Simulation summary

Pb2SO5 in C2/m, monoclinic by GGA-PBEsol => me* 0.57 mₑ
ordered Ge0.125Si0.875C in P3m1, trigonal, +1.5% [0001] uniaxial strain, lateral dimensions fixed by GGA-PBE => me* 0.36 mₑ